Simulation summary

According to r2SCAN, Na3LiBa (I4mm, tetragonal) has an atomic volume of 41.8 Å^3/atom.
According to r2SCAN, Ca3Al2P4 (C2/c, monoclinic) has an atomic volume of 22.3 Å^3/atom.